DFT results

r2SCAN meta-GGA predicts that Ca3PCl3 in Pm-3m has a density of 2.33 g/cm³, an energy above competing phases of -26 meV/atom and a cohesive energy of 4.25 eV/atom.

r2SCAN meta-GGA gives KSi2N3 in C2/c a theoretical band gap of 3.82 eV.

r²SCAN+rVV10 predicts that Ni5V2O12 in P-1 has a net moment of 0.00 μB per atom.

r²SCAN+rVV10 gives CsFeF4 in P4/mbm a density of 4.55 g/cm³, an energy above competing phases of -14 meV/atom and a cohesive energy of 4.41 eV/atom.

r2SCAN meta-GGA predicts that Rb2CrW2O8 in C2/m has a density of 5.52 g/cm³, an energy above competing phases of 92 meV/atom and a cohesive energy of 5.63 eV/atom.

r²SCAN+rVV10 predicts that ThMnAsN in P4/nmm has a density of 8.34 g/cm³ and a cohesive energy of 5.90 eV/atom.

r²SCAN+rVV10 gives NaAg2SI in Amm2 an energy of formation of -0.59 eV per atom.

r²SCAN+rVV10 gives NiS3 in Im-3 a volume of 16.7 Å³ per atom.

r²SCAN+U predicts that Cu3CoO4 in Pmma has a largest atomic moment of 2.55 μB, a magnetisation of 0.00 T and a lead of parallel spins over the best other order of -96 meV per magnetic atom.

HSEsol gives Rb2PdI6 in Fm-3m an energy of formation of -0.86 eV per atom.

r2SCAN meta-GGA predicts that RbAlF4 in P-62m has a density of 3.58 g/cm³, an energy above competing phases of 8 meV/atom and a cohesive energy of 4.95 eV/atom.

DFT (PBE) gives RbMoF4 in P4/mbm a magnetisation μ0M in PBE of 0.00 T.

r2SCAN meta-GGA predicts that high-temperature hexagonal CsCuCl3 has an energy of formation of -1.37 eV per atom.

r²SCAN+U gives LaFeO2 in R-3m a largest atomic moment of 2.72 μB, a magnetisation of 0.00 T and a lead of parallel spins over the best other order of -14.1 meV per magnetic atom.

r2SCAN meta-GGA gives LaMnSiO in P4/nmm an energy of formation of -1.77 eV per atom.

DFT (PBEsol) predicts that SrCuP in P6_3/mmc has a density of 5.03 g/cm³ and a states at Fermi level of 0.12 per eV per atom.